compound	symmetry	functional	volume per atom [Å3/atom]
LiAgH3	R3c	MACE-MPA-0 (machine-learned potential)	10